DFT results

a-InGaZnO$_4$ (cooled at 3 K/ps) with interstitial H (q = -1, hydroxyl with O–Zn = 1.94 Å and O–In = 2.41 Å, next O at 1.84 Å from H) was studied in r²SCAN (remark: a learned potential made the glass; this method's wavenumbers just missed their lab check), where its harmonic O-H stretching frequency equals 3604 cm-1, its oxygen–hydrogen bond length equals 0.971 Å and its q$_{Bader}$(H) equals 0.56 e.